- pristine Mo(110) slab, band of the antisymmetric Mo-N stretch of N bonded to two C and two Mo (mixed with the skeletal bend at N bonded to two C and two Mo; one mode per cell) at the reacting site before the step NMe2* + H* → HNMe2 (earlier: HNMe2 dissociates at a bond to H), cell area 1.1 nm²: rev-vdW-DF2 (remark: such values missed their lab check in r2SCAN+rVV10) ν̃_harm 397 1/cm
- bare Cu(111), C atom (in C3H9Si; bonded to 3 H and Si; one of 3 alike) of the adsorbed product of the step SiHMe3 → SiMe3* + H*, coverage 1.14 per nm²: r²SCAN+rVV10 (remark: the product may have lower forms) smallest bond length d(C–H) 1.09 Å, largest bond length d(C–H) 1.10 Å, C–Si bond length 1.90 Å, z coordinate relative to the highest non-hydrogen atom of the slab without adsorbate 3.0 Å
- amorphous Si3N4 with 4.3 NH2 and 4.3 NH per nm², band of the rock of CH3 bonded to N (the 3rd highest in wavenumber of 4 such; 3 modes per cell) at the reacting site after the step N-H* + Hf(NMe2)4 → N-Hf(NMe2)3* + HNMe2, 1.2 nm² cell: PBEsol (remark: such values missed their lab check in r2SCAN+rVV10; one small patch, and a learned potential made the glass; the product may have lower forms) intensity-weighted centroid of the harmonic frequencies 1101 1/cm
- decomposition of Co(CO)4* to Co(CO)3* + CO* on CO-covered Al/Co-terminated CoAl(110) at 4.4 CO/nm², surface cell area 0.91 nm²: harmonic transition-state theory on rev-vdW-DF2 (remark: this method missed its lab check on clean surfaces' barriers; an adsorbed state may be short-lived; it may split as it lands; no saddle, as the path falls straight to the products; may be too fast, as any rise to the separated fragments isn't counted) log10 k_fwd (s⁻¹) at 200 °C 10.9, log10 k_fwd (s⁻¹) at 300 °C 11.3, log10 k_fwd (s⁻¹) at 400 °C 11.5
- dissociation of adsorbed MoF5 into MoF4* and F* on Si-terminated Mo3Si(110) bearing 5.9 CH3 per nm², surface cell area 1.35 nm²: rev-vdW-DF2 (remark: this method missed its lab check on clean surfaces' barriers; the surface itself rearranges; the layer rearranges into a higher form than its reference, and a lower one may exist; further bonds break past the saddle) E_TS − E(gas-phase reactant) -1.67 eV, transition-state destabilization relative to the clean surface, both energies referenced to the gas (positive = less stable) 1.02 eV
- SiH2F-SiH3 + H2O2 + F⁻ in water, oxidation at the Si-Si bond (cluster model of silicon), 3 more explicit waters, c(etchant) = 1 mol/L, etchant preassembled, oxidation in multiple steps: r²SCAN-D4/SMD//B3LYP-D4 (remark: this method missed its lab check) relative Gibbs energy of the pre-reactive complex (25 °C, separated reactants as zero) 14.1 kJ mol⁻¹, ΔG(separated reactants → intermediate adduct) at 25 °C 9.5 kJ mol⁻¹, TS2 free energy at 25 °C referenced to infinitely separated reactants (Si-O bond making, Si-Si and O-O bond breaking, 2 H transfers) 13.1 kJ mol⁻¹, relative Gibbs energy of the post-reaction complex (25 °C, separated reactants as zero) -533.1 kJ mol⁻¹
- cubic yttrium(III) oxide, Hf–O defect pair (Hf(Y)–O(i)), charge -2, C1 symmetry, local vibrational mode: the highest of 3, mainly a stretch of Hf-O: r²SCAN (remark: its lab check passed, but had no case like this) ν_harm 685 1/cm, harmonic wavenumber after ¹⁶O → ¹⁸O isotopic substitution of the defect's oxygen 675 1/cm, harmonic wavenumber ν̃ with oxygen-18 substituted for one oxygen-16 atom at a distance of 2.53 Å from the defect's oxygen 675 1/cm
- dinickel silicide (Ni2Si) (Pnma, No. 62), Co(i) migration, c > a > b: PBEsol on r²SCAN geometries (remark: not checked against measurements) diffusion barrier along [010] 0.40 eV, migration barrier in all three dimensions 0.50 eV, highest saddle-point energy along the Co diffusion path relative to bulk Co 3.80 eV, true interstitial energy above the ground-state configuration on a host lattice site 0.12 eV, interstitial migration energy E_m along a path that never takes a substitutional site 0.55 eV
- reaction AlH2(Me-amd)* → AlH2* + Me-amd* on Al-terminated NiAl(100), Me-amd: N,N'-dimethylacetamidinate: RPBE//rev-vdW-DF2 (remark: the barrier may be far too high, as the path may not begin at the reactant's lowest pose) reaction barrier measured from the adsorbed reactant 0.57 eV, E_TS − E(gas-phase reactant) -1.44 eV
- amorphous Al2O3 surface at a coverage of 7.2 OH per nm², C atom (bonded to 3 H and N; one of 4 alike) of intact adsorbed W(NtBu)2(NMe2)2, surface coverage 0.45 nm⁻²: r²SCAN ΔSCF on r²SCAN+rVV10 geometries (remark: its lab check passed, but had no case like this; one small patch, and a learned potential made the glass; the surface is metastable, as it has a lower form; at best metastable, as a reacted form is lower) binding energy E_b of the carbon 1s level with respect to the vacuum level of the surface without adsorbates (calibrated to one measured line) 290.00 eV
- H-Ge(110) surface with each top Ge atom singly terminated, etch step (*Ge)(*GeH)2GeH + HF(g) + H2O(g) → (*GeH)2GeHF + *GeH + H2O(g) (HF breaking the Ge-Ge back bond, with H2O as the proton's relay), 1.36 nm² surface cell: r²SCAN+rVV10 (remark: its k-points omit Γ, so the gap may be too wide) highest occupied level of the slab relative to the vacuum level before reaction -4.97 eV, energy of the lowest unoccupied state of the initial slab, referenced to vacuum -2.84 eV, highest occupied energy level of the slab relative to vacuum after the reaction step and removal of any gaseous product -5.14 eV, vacuum-aligned lowest unoccupied level of the product slab, free of gaseous products -3.01 eV
- B-doped GaAs (F-43m, 6.9×10²⁰ cm⁻³, 3.12% of Ga sites substituted), neutral dopants in a periodic supercell, undoped r2SCAN lattice parameters, without SOC: LAK on r²SCAN geometries (remark: not checked against measurements) computed host E_g without dopants 1.414 eV, computed E_LUMO − E_HOMO of the doped cell over the sampled k-points 1.266 eV
- Pt(111)/wz-AlN(0001)/Pt(111) heterostructure under short-circuit conditions, 8 cation planes thick, fcc Pt strained to fit the film, abrupt single-domain model, with 1/3 H added for each outermost cation at its top interface, polarized away from the top interface, planes counted from the interface that the polarization points away from: r²SCAN+rVV10 (remark: not checked against measurements; an electrode reconstructed) Fermi-level density of states of cation layer 1 0.0044 per eV per cation, Fermi-level density of states of cation layer 2 0.00074 per eV per cation, Fermi-level density of states of cation layer 3 7.7e-05 per eV per cation, Fermi-level density of states of cation layer 4 2.4e-05 per eV per cation, Fermi-level density of states of cation layer 5 9.6e-05 per eV per cation, Fermi-level density of states of cation layer 6 0.00054 per eV per cation
- otherwise uncovered (110) surface of GaP, reaction In(CH3)2* → InCH3* + CH3(g) (desorption of a radical) at a surface P atom, 1.25 nm² surface cell: HSE06-D3(BJ)//r²SCAN+rVV10 (remark: not checked against measurements) E_des 2.35 eV
- sandwich of non-crystalline SiO2 between TiN(001) slabs (oxygen content raised by 1.7 atoms per nm²), Si atom (bonded to 3 O at 1.62 to 1.68 Å and 1 Si at 2.46 Å; 1.4 Å from the defect's centre; 3.5 Å into the amorphous SiO2 from the electrode's outer plane) at an O vacancy (3.9 Å into the amorphous SiO2 from the electrode's outer plane) in a stack: LAK ΔSCF on r²SCAN geometries (remark: atoms' shifts narrowly missed their lab check; one small model of the interface; the oxide's binding energies are probably too high) Fermi-level-referenced Si 2p binding energy (calibrated with one measured line) 102.68 eV
- α-cristobalite SiO2(101) terminated by 4.9 non-geminal single silanol groups per nm², reaction O-SiHMe2* + O3 → O-SiHMe(OOOMe)* (oxidant's insertion; following O-H* + SiH2Me2 → O-SiHMe2* + H2; the grafted Si is bonded to one O of the surface), 1.63 nm² surface cell: RPBE//r²SCAN+rVV10 (remark: not checked against measurements; a lower path may exist; a spin crossing wasn't calculated; one determinant describes ozone poorly; other bonds change too) activation barrier relative to the adsorbed state 1.00 eV, ΔE_TS with reactants at infinite separation as reference 1.09 eV, reverse barrier 3.24 eV, ΔE‡_overall, largest rise from any state to a subsequent one 1.09 eV
- fluorinated monoclinic HfO2(-111) surface (18.3 F/nm²), N atom (bonded to H and 2 C, and to Hf of the surface) of intact adsorbed HNMe2, surface coverage 0.76 nm⁻²: r²SCAN on r²SCAN+rVV10 geometries (remark: the surface is metastable, as it has a lower form; a bond of the surface opens) Bader atomic charge q(N) in the electronic ground state -1.19 e, net Bader charge of the core-ionized nitrogen atom, core-hole charge included -1.19 e, number of electrons gained by the adsorbate on core-hole formation from Bader analysis, which overestimates the charge transfer 0.18
- nitrogen vacancy near the Si3N4/GaN(1-100) interface, 4.4-Å depth into GaN relative to interface 2, bonded to 4 Ga atoms: HSE06 (remark: one site in one model; this method missed its lab check) vertical transition level relative to the valence band maximum of GaN, q = 0 → -1 3.79 eV, Franck-Condon relaxation energy in charge state -1 after the vertical transition from 0 0.70 eV, vertical transition level relative to the valence band maximum of GaN, q = -1 → 0 2.33 eV, Franck-Condon relaxation energy in charge state 0 after the vertical transition from -1 0.76 eV, offset ΔQ of the potential energy minima in the configuration coordinate diagram, 0/-1 3.0 amu^½ Å
- H elimination from adsorbed Ru(dmpd)2, Ru(dmpd)2* → Ru(CH3C(CH2)CHC(CH2)CH2)(dmpd)* + H*, on Ru(10-15) at a CO precoverage of 5.9 nm⁻², 1.69 nm² cell, dmpd: 2,4-dimethylpentadienyl: optB88-vdW//rev-vdW-DF2 (remark: the same calculation in rev-vdW-DF2 missed its lab check on clean surfaces' barriers; any barrier to entering the layer is left out) E_TS − E(gas-phase reactant) -2.93 eV
- ruthenium monosilicide (RuSi) (Pm-3m, No. 221), tensile loading in the [221] direction, uniaxial stress state: RPBE (remark: not checked against measurements; in r2SCAN an instability sets in before the peak) engineering strain corresponding to the ideal tensile strength 25 %
- reaction Co(acac)2* → Co(CH3C(O)CHC(CH2)O)(acac)* + H* on Co/Si-terminated CoSi(100) precovered with 14.1 Si per nm², 1.56 nm² cell, acac: acetylacetonate: rev-vdW-DF2 (remark: this method missed its lab check on clean surfaces' barriers; the surface itself rearranges) E_TS − E(gas-phase reactant) -1.10 eV, transition-state destabilization relative to the clean surface, both energies referenced to the gas (positive = less stable) 1.18 eV
- argutite (germanium oxide), N–vacancy defect pair (N(O)–V(O)), charge -1, C1 symmetry, local vibrational mode: the only one: RPBE at r²SCAN's lattice (remark: its lab check passed, but had no case like this) ν_harm 960 1/cm
- O interstitial near the amorphous HfO2/amorphous Al2O3 interface, 3.2 Å into the amorphous HfO2 from interface 2, bonded to 1 Al + 1 Hf + 1 O at charge +2, bonded to 1 Al + 2 Hf at charge -2, Fermi level at the VBM of amorphous HfO2, against O2 molecules: HSE06 (remark: one site in one model; includes a wider rearrangement of the stack; not converged with the cell's size; its depth differs with its charge; not checked against measurements) E_f (q = +2) -1.05 eV
- 4H-carborundum, B–Ga defect pair (B(Si)–Ga(Si)), 4H polytype, charge -1, spin 1/2, on the hexagonal site of Si and the hexagonal site of Si, about C1 symmetry, nucleus: Si with 4 C at 1.88 to 1.90 Å, 1.89 Å from the atom with the most spin: HSE06 spin-up minus spin-down electron count in the atom's Voronoi cell 0.004 electrons, l = 0 projected spin population in the atom's PAW sphere -0.002 electrons, N_p↑ − N_p↓ in the atom's PAW sphere -0.005 electrons, integrated d spin density inside the atomic PAW sphere 0.007 electrons
- m-zirconium oxide, substitutional Tc impurity at the Zr site (Tc(Zr)), net spin moment: 1 μB for charge +2, 2 μB for charge +1: HISS (remark: this method missed its lab check) double donor level (+2/+1) above E_v 1.33 eV, double donor level (+2/+1) below E_c 4.81 eV
- reaction Al(CH3CH(CH2)CH3)3* → Al(CH3CH(CH2)CH3)2* + CH3CH(CH2)CH3* on Al/Sc-terminated Al3Sc(111) precovered with 2.0 (MeCp) per nm², surface cell area 2.03 nm²: harmonic transition-state theory on optB88-vdW//rev-vdW-DF2 (remark: the same calculation in rev-vdW-DF2 missed its lab check on clean surfaces' barriers; the surface itself rearranges; any barrier to entering the layer is left out; may be too fast, as any rise to the separated fragments isn't counted) decadic logarithm of the reactive sticking coefficient at 300 °C in the absence of blocking by the layer 0.0
- the gas-phase protolysis GeCl(OCH3)3 + CH3OH → Ge(OCH3)4 + HCl: r²SCAN-D4//ωB97X-D3(BJ) (remark: the same calculation in ωB97M-V missed its lab check on activation energies) enthalpy barrier at 298 K with respect to the free reactants on the singlet potential energy surface 38.7 kJ mol⁻¹
- non-crystalline ZnSnO3, reaction Sn-O + NH3 → Sn-NH2 + H-O of one molecule with one Sn-O bond, single typical site, bond length 2.04 Å, target Sn coordination: 6 O, leaving O coordination: 2 Sn and 1 Zn, angles to the bond at O: 127°, 128°: PBE0-D3(BJ) on r²SCAN+rVV10 geometries (remark: barely checked against measurements; a learned potential made the glass; other bonds change too; probably about 0.2 eV too low, to judge by coupled cluster on molecules; the search is unsure in glasses with a metal; includes a lasting rearrangement of the glass; a higher saddle may lie on the way) energy of the transition state with respect to the separated reactants (free molecule and glass) 2.36 eV
- amorphous In-Ga-Zn oxide (In:Ga:Zn = 2:3:1), O atom (neighbours Zn at 1.96 Å (which has 4 O), In at 2.11 Å (5 O), In at 2.23 Å (6 O), In at 2.46 Å (5 O); 2.14 Å from the defect) at an O vacancy (charge +2; the missing O was bonded to 2 In and 1 Ga; nearest metals In at 1.7 Å, Ga at 2.1 Å, In at 2.5 Å, Ga at 2.8 Å and Zn at 3.0 Å), 1 eV broadening, energy scale calibrated to ZnO's measured peak: r²SCAN with half a core hole (remark: not checked against measurements; a learned potential made the glass; includes a lasting rearrangement of the glass) O K-edge absorption cross section at the 1st of 2 peaks 1.21 Mb, absolute height of the 2nd of 2 peaks in the oxygen K-edge absorption spectrum 0.97 Mb
- amorphous indium gallium zinc oxide with an atomic ratio of In:Ga:Zn = 2:1:3, Ga atom (bonded to 4 O; 2.42 Å from the defect) at interstitial H (charge -1; as a hydroxyl; nearest metals Zn at 2.4 Å, Ga at 2.4 Å, Zn at 2.4 Å, Zn at 2.7 Å and Ga at 3.1 Å): r²SCAN (remark: such values missed their lab check; a learned potential made the glass; it may ionize in a larger cell; metals trap two of the electrons, and in HSE06 such forms are almost never as stable as charge +1) ⁷¹Ga quadrupolar coupling constant C_Q 24.6 MHz, asymmetry η_Q of the quadrupole coupling tensor 0.85
- near-interface Si dangling bond with two O and one Si back-bonds at SiO2 on Si(111), 1.4 Å into the amorphous SiO2 from interface 1, total charge 0, reaction: Si• + NH3 → Si-NH2 + H: r²SCAN (remark: one path at one site in one model; the bonds that change differ from those named; the released atom ends up bonded, not free; only one step of a longer route, starting from an intermediate; not checked against measurements) reverse barrier 0.27 eV
- vanadium trialuminide (VAl3) (I4/mmm, No. 139), D0₂₂-type, tensile strain along [001] with all other stress components relaxed: r²SCAN (remark: run without spin, though a magnetic state lies lower at the highest stress) d(V–Al) of the most stretched bond at tensile strain ε = 0% 2.782 Å, d(V–Al) of the most stretched bond at tensile strain ε = 1% 2.795 Å, d(V–Al) of the most stretched bond at tensile strain ε = 2.5% 2.816 Å, d(V–Al) of the most stretched bond at tensile strain ε = 5% 2.852 Å, d(V–Al) of the most stretched bond at tensile strain ε = 7.5% 2.889 Å, d(V–Al) of the most stretched bond at tensile strain ε = 10% 2.926 Å